Calculated properties

With BEEF-vdW, we obtain for Sn-site Pb (PbSn) in BaAu2Sn [P6_3/mmc, #194] (site fraction 1/8) (remark: doubtful: it includes the strain energy of another functional's geometry) a substitution energy E_sub of 0.29 eV.

Calculations on Si-site Pd (PdSi) in HfNi2Si2 [I4/mmm, #139] (Pd doping level: 10%) with SG4 yield a density of states N(E) averaged over approximately E_F ± 0.4 eV of 0.609 states/eV per atom.